Simulation summary

At the r2SCAN-L level, the zirconium nickel arsenide Zr₇Ni₄As₈ [Pm, #6] shows a formation energy of -0.95 eV per atom.
According to r2SCAN meta-GGA, Ba2TiO3(O2) [P212121] has a formation energy of -2.86 eV per atom.
At the DFT (PBEsol) level, ThRuInH2 [P63/mmc] shows a formation energy of -0.38 eV per atom.
At the r2SCAN meta-GGA level, the zinc vanadium oxide Zn₁₁VO₁₂ [R3, #146] shows a formation energy of -1.65 eV per atom.
According to r2SCAN+rVV10, ordered ZnSn₀.₅Si₀.₅N₂ [Pc, #7] has a formation energy of -0.58 eV per atom.
According to r2SCAN+rVV10, the strontium oxide Sr₅O₄ [P4/nmm, #129] has a formation energy of -2.64 eV per atom.
At the r2SCAN meta-GGA level, the aluminum tungsten oxide Al₂WO₆ [Pbcn, #60] shows a formation energy of -2.84 eV per atom.
According to r2SCAN+U+rVV10, Zn(NO₃)₂ [I4̄2d, #122] has a formation energy of -0.63 eV per atom. In the lab, Zn(NO3)2 (Pa-3) shows a formation enthalpy of -483.7 kJ/mol (298 K).
At the r2SCAN meta-GGA level, the Ti-Co-Au compound Ti₃Co₂Au₂ [I4/mmm, #139] shows a formation energy of -0.38 eV per atom.
At the r2SCAN+D4 level, the niobium sulfide Nb₃S₂ [I4/mmm, #139] shows a formation energy of -0.89 eV per atom.
At the r2SCAN meta-GGA level, the molybdenum silicide Mo₄Si₇ [P4̄c2, #116] shows a formation energy of -0.30 eV per atom.
At the r2SCAN+rVV10 level, the nickel indium silicide Ni₂InSi₂ [I4/mmm, #139] shows a formation energy of -0.14 eV per atom.
According to r2SCANh, CuMg₂₃W₇ReO₄₈ [P1, #1] has a formation energy of -2.62 eV per atom.
At the r2SCAN meta-GGA level, LaSiO₂N [C2/c, #15] shows a formation energy of -2.88 eV per atom.
According to r2SCAN meta-GGA, Mg2GeO4 [Imma] has a formation energy of -2.52 eV per atom.
According to r2SCAN+U, Sr₄La₂Fe₂Ga₂O₁₃ [Cmmm, #65] has a formation energy of -2.79 eV per atom.